First-principles data

compound; system; functional; remark; mean effective coordination number of Sm; mean bond length of Sm [Å]; mean Bader charge of Sm [e]; shortest distance from Sm to Sm [Å]; shortest distance from Sm to O vacancy [Å]; mean change in the bond vectors far from the dopants [Å]
a free-standing (-111) film of 6 cation layers cut from monoclinic (P21/c) HfO2; bare, doped with 2 Sm for Hf and 1 O vacancy per 44 Å² cell, dopants in the middle layers; r²SCAN+rVV10; not checked against measurements; 6.55; 2.317; 2.13; 3.62; 1.79; 0.06